Computed values

Calculations on Sr-doped m-HfO<sub>2</sub> (P21/c), 3.12 cat% Sr, with 1.56% compensating O vacancies (+2% biaxial strain relative to the polar phase's (111) plane, lowest-energy orientation for this phase, one Hf<sub>31</sub>SrO<sub>63</sub> SQS cell) with r²SCAN (remark: not checked against measurements) yield a minimum pseudocubic lattice parameter of 4.960 Å, a pseudocubic lattice parameter b<sub>pc</sub>, with a<sub>pc</sub> ≤ b<sub>pc</sub> ≤ c<sub>pc</sub> of 5.136 Å and a longest pseudocubic lattice parameter of 5.318 Å.